Crystal & Space group & Case & Theory & Remark & Result & experiment \\
\hline
3R-tungsten diselenide & - & under biaxial strain of +0.5% in the (0001) plane & RS-DDH & - & theoretical band gap 1.41 eV & unstrained WSe2 (2H): band gap 1.2 eV (bulk) \\
ZrTiSi (zirconium titanium silicide) & P$\bar{6}$2m & - & HSE06 hybrid DFT & doubtful: it includes the strain energy of another functional's geometry & ΔH$_{f}$ -0.89 eV per atom & - \\
ordered Ti$_{0.5}$Hf$_{0.5}$ & Pmma & - & HSE06 hybrid DFT & - & DOS within ~0.2 eV of E$_{F}$ 0.556 states/eV per atom; ⟨v$_{F}$⟩ 4.395 10⁵ m/s & - \\
intermetallic VCu$_{3}$ & Pm$\bar{3}$m & - & HISS & - & magnetic moment 0.87 μB/atom & - \\
GeBiSe3 & R-3 & - & PET-OMat-S+D3(BJ) (machine-learned potential) & - & average volume per atom 27.0 A^3/atom & - \\
IrSnSe$_{4}$ (iridium tin selenide) & P$\bar{1}$ & - & HSE06+D3(BJ) & - & average volume per atom 21.7 A^3/atom & - \\
GaAl3Sb3As & Pmm2 & - & GGA-PBEsol & doubtful & CBM effective mass 0.07 mₑ & - \\
MgZn$_{5}$Se$_{6}$ (magnesium zinc selenide) & Pmm2 & - & PET-OMAD-S+D3(BJ) (machine-learned potential) & - & bulk modulus B 64 GPa & - \\